Simulation summary

With PET-OMAD-S (machine-learned potential), we obtain for WCa2SeO8 (space group I-4) a v_t (polycrystal) of 2.665 km s⁻¹ and a Debye temperature (elastic) of 381.9 K.
Calculations on Pb5SnS4Se2 (space group Cmmm) with DFT-PBEsol yield a v_t (polycrystal) of 2.010 km s⁻¹ and a Debye temperature (elastic) of 224.3 K.
With Stillinger-Weber (force field), we obtain for CdZn3Se2STe (space group Pmm2) a v_t (polycrystal) of 2.557 km s⁻¹ and a Debye temperature (elastic) of 291.6 K.
With DFT-r2SCAN, we obtain for Al2RhIrRu2Ti2 (space group I4mm) a v_t (polycrystal) of 3.501 km s⁻¹ and a Debye temperature (elastic) of 482.5 K.
Calculations on SnGeSi6 (space group Cm) with DFT-r2SCAN yield a v_t (polycrystal) of 4.174 km s⁻¹ and a Debye temperature (elastic) of 490.7 K.
With DFT-PBE, we obtain for ordered TaAs0.75P0.25 (space group C2) a v_t (polycrystal) of 2.977 km s⁻¹ and a Debye temperature (elastic) of 381.9 K.
With PET-MAD-S 1.6 (machine-learned potential), we obtain for V4TiHfH8 (space group I-4) a v_t (polycrystal) of 2.693 km s⁻¹ and a Debye temperature (elastic) of 457.4 K.
With PET-OMat-S (machine-learned potential), we obtain for Ir3CoMn4Si4 (space group Pm) a v_t (polycrystal) of 2.772 km s⁻¹ and a Debye temperature (elastic) of 386.6 K.
With Stillinger-Weber (force field), we obtain for Hg3Cd3S3TeSe2 (space group P31m) a v_t (polycrystal) of 1.959 km s⁻¹ and a Debye temperature (elastic) of 216.6 K.
With DFT-PBEsol, we obtain for Hg2Cd4Se5S (space group P3m1) (remark: doubtful: the k-mesh, or the interpolation on it, may be too coarse) a v_t (polycrystal) of 1.482 km s⁻¹ and a Debye temperature (elastic) of 164.4 K.
Calculations on ZnCd3SSeTe2 (space group Pmm2) with Stillinger-Weber (force field) yield a v_t (polycrystal) of 2.183 km s⁻¹ and a Debye temperature (elastic) of 237.0 K.
With MACE-MPA-0 (machine-learned potential), we obtain for MgCd4ZnSe5S (space group Pm) a v_t (polycrystal) of 1.789 km s⁻¹ and a Debye temperature (elastic) of 197.3 K.
With DFT-PBEsol, we obtain for LiBiSeTe (space group Pmn21) a v_t (polycrystal) of 1.504 km s⁻¹ and a Debye temperature (elastic) of 166.9 K.
Calculations on BiMg3Li4 (space group Im-3m) with DFT-PBEsol yield a v_t (polycrystal) of 2.610 km s⁻¹ and a Debye temperature (elastic) of 315.4 K.
Calculations on GaIn2AlSc2N6 (space group C2) with SevenNet-l3i5 (machine-learned potential) yield a v_t (polycrystal) of 3.633 km s⁻¹ and a Debye temperature (elastic) of 535.8 K.
Calculations on MgCd2Zn3O6 (space group C2) with PBE+D3(BJ) yield a v_t (polycrystal) of 2.218 km s⁻¹ and a Debye temperature (elastic) of 313.9 K.